DFT results

Crystal; Symmetry; Case; Functional; Remark; Result
scandium orthoniobate; #88; -; r2SCAN; -; volume per atom 11.0 Å³/atom
Ta-Nb-Au-Ag compound TaNbAu8Ag2; #123; -1.5% uniaxial deformation along [001]; r2SCAN; -; calculated band gap E_g 0.00 eV
Co-Ni-Ta-V compound Co6NiTa2V2; #156; ε_biax = -4.5% in the (0001) plane, all other strains zero; HSE06; -; calculated band gap E_g 0.00 eV
Ca-Mg-Pd-Al compound Ca2MgPd4Al3; #115; -; MACE-MPA-0 (machine-learned potential); -; lowest Γ-point phonon frequency excluding acoustic modes (imaginary reported as negative) 54.00 cm^-1
As4Te2S; R-3m; -; HSE06+D3(BJ); -; formation enthalpy -0.02 eV atom⁻¹
Bi2CuKO2S2; #115; -; HSE06+D3(BJ); -; calculated band gap E_g 1.90 eV
tantalum chromium tungsten carbide Ta3CrW2C3; #156; at the lattice parameters of Ta3NbW2C3; SCAN; -; calculated band gap E_g 0.00 eV
hexagonal yttrium disilicide; -; -; r2SCAN; -; "density of states N(E) averaged over approximately E_F ± 0.2 eV 0.552 states/eV per atom; average Fermi velocity 7.399 10⁵ m/s"
Co-Pd-Ni compound Co4Pd3Ni3; #156; -; vdW-DF2; doubtful: it includes the strain energy of another functional's geometry; formation enthalpy 0.20 eV atom⁻¹
Cs2U2O7; C2/m; +0.75% biaxial strain in the (001) plane; r2SCAN; -; static relative permittivity 13.4
C2Cl4N3P; Cmcm; at 2 GPa; MS0; -; effective mass of electrons 3.24 m₀
Nb-Mo-Au-Al compound NbMoAuAl5; #25; -; AM05; -; density of states N(E) averaged over approximately E_F ± 0.2 eV 0.337 states/eV per atom
1T-HfSe2; P-3m1; +4.5% uniaxial strain along [1-100]; HSE06+D3; -; effective mass of electrons 0.46 m₀
BiRuNaSbO6; #146; +1.2% equibiaxial strain in (0001); r2SCAN; -; "density of states N(E) averaged over approximately E_F ± 0.2 eV 0.434 states/eV per atom; spin polarisation near the Fermi level -100 %; largest single-site spin moment (m_max) 0.825 μ_B; elastic strain energy 2.979 meV atom⁻¹; average in-plane stress (tensile positive) 3.003 GPa"
copper germanide Cu8Ge; #139; -; r2SCAN; -; density of states N(E) averaged over approximately E_F ± 0.2 eV 0.252 states/eV per atom
Pb3SeTe2; #164; -; evGW0@PBEsol; -; calculated direct gap E_g,dir 1.031 eV
Mn-Fe-Pd-Ni compound MnFe3Pd3Ni; #25; -; v2-sregTM; -; calculated band gap E_g 0.00 eV
calcium tantalum oxide CaTaO2; #12; -; HSE12; -; calculated band gap E_g 0.00 eV
NaCuMnSe2; Cm; -0.8% biaxial strain in the (001) plane; r2SCAN; -; "largest Cu–ligand distance in the first coordination shell 2.901 Å; (001) out-of-plane strain 0.662 %"
La-Cu-Al-Ga compound La2Cu2AlGa5; #38; +1.2% uniaxial deformation along [001]; r2SCAN; -; calculated band gap E_g 0.00 eV
Ag-Cu compound Ag4Cu5; #139; -; EAM (force field); doubtful: it relaxed to a cell whose proportions differ from the given one's by over 8%; "C44 58.93 GPa; ν (Hill average) 0.388; longitudinal acoustic velocity (polycrystalline average) 4.030 km/s; polycrystalline shear wave velocity 1.726 km/s; elastic Debye temperature θ_D 237.8 K"
Ge7SiC8; R3m; at 1.5 GPa; GFN1-xTB (tight binding); -; density of states N(E) averaged over approximately E_F ± 0.4 eV 0.187 states/eV per atom
Ni7CoSi2Ge2; #6; -; WC; -; density of states N(E) averaged over approximately E_F ± 0.4 eV 0.461 states/eV per atom
Ta-Ir-Co-Zn compound TaIrCoZn; #216; -; rMS-RPBEl; -; formation enthalpy -0.42 eV atom⁻¹